First-principles data

LaPdCo4 (space group Cmmm) / MACE-MPA-0 (machine-learned potential) / isotropic shear modulus μ (Hill approximation) 46.93 GPa / VRH Young's modulus 124.0 GPa / Poisson's ratio ν_H in the Hill approximation 0.321 / polycrystalline longitudinal sound velocity 4.571 km/s / polycrystalline shear wave velocity 2.346 km/s / Debye temperature derived from elastic moduli 313.0 K
Al3IrTi (space group P3m1) / PET-MAD-S 1.6 (machine-learned potential) / isotropic shear modulus μ (Hill approximation) 51.95 GPa / VRH Young's modulus 136.2 GPa / elastic stiffness constant C11 189.5 GPa / elastic stiffness constant C12 104.7 GPa / elastic stiffness constant C13 62.91 GPa / elastic stiffness constant C33 242.4 GPa
Sr3CuAg2As3 (space group R32) / PET-OMat-S (machine-learned potential) / isotropic shear modulus μ (Hill approximation) 27.79 GPa / VRH Young's modulus 70.12 GPa / highest zone-center phonon frequency of the computed cell 208.4 cm^-1 / mixing enthalpy with respect to P-6m2 SrCuAs and P-6m2 SrAgAs -1.402 meV/atom / Poisson's ratio ν_H in the Hill approximation 0.262 / polycrystalline longitudinal sound velocity 3.896 km/s
SnPtO4 (space group Cmmm) / MACE-MPA-0 (machine-learned potential) / isotropic shear modulus μ (Hill approximation) 72.00 GPa / VRH Young's modulus 189.8 GPa / Poisson's ratio ν_H in the Hill approximation 0.318 / polycrystalline longitudinal sound velocity 5.578 km/s / polycrystalline shear wave velocity 2.880 km/s / Debye temperature derived from elastic moduli 418.8 K
Ge6SSe4Te (space group P3m1) / PET-OMat-S (machine-learned potential) / isotropic shear modulus μ (Hill approximation) 19.32 GPa / VRH Young's modulus 48.62 GPa / elastic stiffness constant C11 78.15 GPa / elastic stiffness constant C12 23.87 GPa / elastic stiffness constant C13 24.68 GPa / elastic stiffness constant C33 31.28 GPa
CuIn4Pt (space group I422) / DFT (PBEsol) / isotropic shear modulus μ (Hill approximation) 26.68 GPa / VRH Young's modulus 73.30 GPa / elastic stiffness constant C11 143.8 GPa / elastic stiffness constant C12 79.90 GPa / elastic stiffness constant C13 74.38 GPa / elastic stiffness constant C33 127.0 GPa
Ni2PtSc3 (space group P-3m1) / PET-OMAD-S (machine-learned potential) / isotropic shear modulus μ (Hill approximation) 46.76 GPa / VRH Young's modulus 124.1 GPa / highest zone-center phonon frequency of the computed cell 255.2 cm^-1 / mixing enthalpy with respect to Pm-3m ScNi and Pm-3m ScPt -13.94 meV/atom / Poisson's ratio ν_H in the Hill approximation 0.327 / polycrystalline longitudinal sound velocity 4.848 km/s
Na3P2SbSr3 (space group P-62m) / vdW-DF2 / isotropic shear modulus μ (Hill approximation) 25.85 GPa / VRH Young's modulus 62.05 GPa / elastic stiffness constant C11 65.07 GPa / elastic stiffness constant C12 16.23 GPa / elastic stiffness constant C13 18.01 GPa